Compound & Symmetry & System & expt. & Theory & Remark & ΔHf [eV atom⁻¹] \\
\hline
orthorhombic Al2Os & Pnma, no. 62 & - & - & HSE06 hybrid DFT & - & -0.55 \\
orthorhombic SnTi6GeN2 & Amm2, no. 38 & 1/1 superlattice & - & SevenNet-0 (machine-learned potential) & - & -1.10 \\
Ti6SnPb & F4132 & 2 + 2 superlattice & - & r2SCAN meta-GGA & - & -0.24 \\
tetragonal TiTaSi & P4/mbm, no. 127 & 1/1 superlattice & - & rMS-RPBEl & doubtful: it includes the strain energy of another functional's geometry & -0.64 \\
rhombohedral Cu3K2RbP2 & R-3m, no. 166 & - & - & PET-OMat-S+D3(BJ) (machine-learned potential) & - & -0.30 \\
cubic Ga4LaCa & F-43m, no. 216 & - & - & r2SCAN meta-GGA & - & -0.55 \\
SnGeO4 & I-4m2 & - & - & DFT (PBEsol) & - & -1.62 \\
orthorhombic PdTiSi & Pnma, no. 62 & - & - & optB88-vdW & doubtful: it includes the strain energy of another functional's geometry & -0.77 \\
cubic PdPtHf6 & Pm-3, no. 200 & - & - & DFT-LDA & doubtful: it includes the strain energy of another functional's geometry & -0.43 \\
rhombohedral InZnAsS & R3m, no. 160 & - & - & r2SCAN meta-GGA & - & -0.57 \\
Ir2Ni3 & I4/mmm & - & - & DFT (PBEsol) & - & 0.05 \\
RbAgC2 & P42/mmc & - & - & PET-OMAD-S (machine-learned potential) & - & 0.46 \\
trigonal Nb2C & P-3m1, no. 164 & - & Nb2C (phase not stated): formation enthalpy -190 kJ/mol, or -0.65641 eV/atom (298 K) & HSE06 hybrid DFT & doubtful: it includes the strain energy of another functional's geometry & -0.68 \\
hexagonal Ga2Pt4VZr & P-6m2, no. 187 & 1/1 superlattice & - & DFT (PBEsol) & - & -0.73 \\
cubic Ag3Pt & Pm-3m, no. 221 & - & - & RPA@r2SCAN & - & 0.00 \\
trigonal PtNbSe3Te & P3m1, no. 156 & - & - & optB88-vdW & doubtful: it includes the strain energy of another functional's geometry & -0.46 \\
tetragonal ScYN2 & P4/mmm, no. 123 & 1/1 superlattice & - & DFT (PBEsol) & - & -1.90 \\
orthorhombic InBAl4P2Sb4 & Pmm2, no. 25 & 2/2 superlattice & - & PET-OMat-S (machine-learned potential) & - & -0.03 \\
tetragonal CdNb2Ti & P4_2/mmc, no. 131 & - & - & r2SCAN-L & doubtful: it includes the strain energy of another functional's geometry & 0.14 \\
monoclinic AlMnB & C2/m, no. 12 & - & - & HSE06 hybrid DFT & - & 0.25 \\
hexagonal Cu2LaMg & P6_3/mmc, no. 194 & - & - & SevenNet-0 (machine-learned potential) & - & -0.20 \\
rhombohedral InScTe2 & R3m, no. 160 & - & - & DFT (PBEsol) & - & -0.82 \\
monoclinic PbSnTh2S6 & Pm, no. 6 & 1/1 superlattice & - & r2SCAN meta-GGA & - & -1.57 \\
monoclinic Cu2As2SeS & P2_1/c, no. 14 & 2/2 superlattice & - & r2SCAN meta-GGA & - & -0.21 \\